bare (100)-oriented copper surface, surface Cu atom (bonded to 8 Cu, and to 2 O of the adsorbate; level with the adsorbate-free surface's top heavy atom) beside reacted H2O2 (split into 2 × OH (on Cu)), coverage 0.99 per nm² by RPBE ΔSCF on r2SCAN+rVV10 geometries (remark: other products may be lower) → Cu 2p3/2 binding energy (referenced to the Fermi level, calibrated to one measured line) 932.29 eV, Cu 2p3/2 core-level shift with respect to the substrate line -0.52 eV